Calculated properties

PBEsol run on Ba2MnCrO6 (P4/mmm) (remark: not the ground state) finished: elastic constant C13 = 124.1 GPa, elastic constant C33 = 271.9 GPa, elastic constant C44 = 131.5 GPa, largest spin moment on one atom = 2.580 μB
PBEsol run on ordered AgCl0.8Br0.2 (No. 12), +3% biaxial (001) strain at constant perpendicular cell length finished: mean distance to the nearest neighbour = 2.716 Å, shortest distance from Br to its first shell of neighbours = 2.801 Å, longest distance from Br to its first shell of neighbours = 2.882 Å
PBE run on Co3ZnSi5 (No. 156), +3.6% biaxial (0001) strain at constant perpendicular cell length (remark: doubtful) finished: density of states within about 0.2 eV of the Fermi level = 0.549 states/eV per atom, energy relative to the unstrained cell = 34.76 meV/atom
r2SCAN run on SrZrO3 (Imma) (remark: doubtful: it includes the strain energy of another functional's geometry) finished: energy relative to the Pnma structure = 4.58 meV/atom